DFT results

| Compound | Symmetry | Functional | Theoretical minimum direct band gap [eV] |
|---|---|---|---|
| YSc2In3Se6 | C2/m | mTASK | 1.700 |